Simulation summary

[SOGGA] Ni2Fe2Zr7Hf5 (space group C2): magnetic moment = 0.0 μB/atom
[r²SCAN] zircon-type CrYO4, (110) surface, 10.0 Å thick layer: magnetic moment = 0.2 μB/atom